{"formula": "Ca3N2", "sg": "R-3c", "xc": "r²SCANh", "calculated VBM–CBM gap [eV]": 1.78, "measured": "Ca3N2 (α, anti-bixbyite, Ia-3): band gap = 1.55 eV"}